Computed values

Crystal	Symmetry	Case	Functional	RPBE band gap [eV]
Ag3Te2	P4/nmm	compare: mixture	RPBE	0.00